First-principles data

With PBEsol, we obtain for monoclinic TiHfGe₂O₈ (Pm) (+0.8% axial strain in the [010] direction) (remark: doubtful) an electron effective mass m* of 4.91 m0.
With r²SCAN+D3(BJ), we obtain for HfSnS4 (P-3m1) (-0.8% uniaxial strain along [11-20]) a unit-cell edge length a of 3.636 Å, a unit cell dimension c of 11.83 Å, a density of 5.242 g/cm3, an average nearest-neighbor distance ⟨dNN⟩ of 2.545 Å, a shortest bond length from S to its first coordination sphere of 2.533 Å and a distance from sulfur to the furthest atom in its first coordination sphere of 2.567 Å.
Calculations on Sc2Ni2SnTe (R3m) (at 3 GPa) with PBEsol yield a relative volume change of -2.604 %.
With PBE+U, we obtain for trigonal V₂FeSr₃O₉ (P-3m1) a V/N of 12 Å³ per atom.
With GLLB-SC, we obtain for monoclinic titanium tetrachloride (P2/c) (remark: doubtful) an electron effective mass m* of 4.37 m0.
Calculations on orthorhombic GeSi₂O₆ (C222) (+3% axial strain in the [001] direction) with LDA yield a V/N of 14 Å³ per atom.
Calculations on rhombohedral PbSiPAs (R3m) (8 GPa) with rev-vdW-DF2 (remark: doubtful) yield a density of states within about 0.2 eV of the Fermi energy of 0.273 states/eV per atom.
With r²SCAN, we obtain for In4PAs3 (R3m) (-1.2% uniaxial strain along [11-20]) a calculated energy gap of 0.2 eV.
With LDA, we obtain for EuGe2-type calcium disilicide (P-3m1) (ε_biax = -2.25% in the (11-20) plane) a minimum optical phonon frequency ω_min at the Γ point (imaginary modes negative) of 194.3 cm⁻¹.
With HSE03, we obtain for monoclinic Mo₂W₂Se₇Te (Pm) a calculated Eg^dir of 1.432 eV.
With PBEsol, we obtain for orthorhombic Si₇C₄Ge₃ (Imm2) (ε_biax = +3% in the (001) plane) a unit-cell edge length a of 3.388 Å, a b-axis length of 24.68 Å, a unit cell dimension c of 4.872 Å, a density of 3.769 g/cm3, an average nearest-neighbor distance ⟨dNN⟩ of 2.040 Å and a shortest bond length from Ge to its first coordination sphere of 2.303 Å.
Calculations on trigonal Sn₂PbC₃ (P3m1) with PBE yield a minimum optical phonon frequency ω_min at the Γ point (imaginary modes negative) of 69.05 cm⁻¹.